DFT results

We ran harmonic transition-state theory on rev-vdW-DF2 on *SiHF$_3$ → *SiF$_3$ + *H on C54-TiSi$_2$(111) (Si-terminated) (remark: this method missed its lab check on barriers; DFT didn't follow the whole path) and found that its 300 °C reverse rate constant per site at unit coverages, log10(k/s⁻¹) is 5.4 and its log10 of the reaction probability per gas-surface collision at 300 °C is -4.3.
When the gas-phase dissociative electron attachment e⁻ + SiF2(OtBu) → SiF2⁻ + OtBu is calculated with ωB97M-V//ωB97X-D3(BJ) (remark: not checked against measurements), the thermodynamic threshold (T = 0 K) is 2.53 eV.
We ran LAK on r²SCAN geometries on an O atom (bonded to 1 Ga and 3 Zn; 3.62 Å from the defect) at interstitial H (charge -1; as H on metal; nearest metals Ga at 1.5 Å, Ga at 2.3 Å, Zn at 2.5 Å, Zn at 3.0 Å and Ga at 3.1 Å) in In-Ga-Zn oxide (amorphous, 1:1:4 metal atomic ratio) (remark: such values missed their lab check; a learned potential made the glass; usually not the lowest form at this charge) and found that its oxygen-17 quadrupolar coupling C_Q is -2.73 MHz.
When gaseous Mg(SiH3)Cl (name: chloro(silyl)magnesium) is calculated with PBE0-D3(BJ)//ωB97X-D3(BJ) (remark: not checked against measurements), the IE_v is 9.56 eV, the adiabatic ionisation energy is 8.88 eV, the VEA is 0.22 eV, the adiabatic electron affinity (AEA) is 0.94 eV and the vertical photodetachment energy of the anion is 1.56 eV.